Computed values

When tetragonal lanthanum rhodium gold antimonide (La2Rh4AuSb3) in P-4m2 is calculated with r2SCAN, the La 5d partial density of states at the Fermi level per eV per La atom is 0.42, the La 4f partial density of states at the Fermi level per eV per La atom is 0.063, the Rh 4d partial density of states at the Fermi level per eV per Rh atom is 0.59, the Au 5d partial density of states at the Fermi level per eV per Au atom is 0.099, the Sb 5s partial density of states at the Fermi level per eV per Sb atom is 0.010 and the Sb 5p partial density of states at the Fermi level per eV per Sb atom is 0.30.
We ran r2SCAN on MgPd3Ga in Cmcm and found that its Pd 4d partial density of states at the Fermi level per eV per Pd atom is 0.27, its Ga 4s partial density of states at the Fermi level per eV per Ga atom is 0.066 and its Ga 4p partial density of states at the Fermi level per eV per Ga atom is 0.54.